{"formula": "PdAg3", "sg": "Pm-3m", "xc": "DFT-r2SCAN", "ρ(300 K) [uOhm cm]": 2.2}
{"formula": "La2Ni3P4", "sg": "P-4m2", "xc": "DFT-r2SCAN", "ρ(300 K) [uOhm cm]": 47.9}
{"formula": "Sc2AlO", "sg": "P63/mmc", "xc": "DFT-PBEsol", "ρ(300 K) [uOhm cm]": 17.9}
{"formula": "Zr2AuZn", "sg": "P4mm", "xc": "DFT-r2SCAN", "ρ(300 K) [uOhm cm]": 25.5}